{"formula": "HfNbCN", "sg": "P4/mmm", "xc": "PET-MAD-S 1.6 (machine-learned potential)", "VRH shear modulus G [GPa]": 148.4, "Hill-averaged Young's modulus [GPa]": 371.6, "elastic modulus C11 [GPa]": 458.8, "elastic modulus C12 [GPa]": 215.8, "elastic modulus C13 [GPa]": 91.60, "elastic modulus C33 [GPa]": 529.7}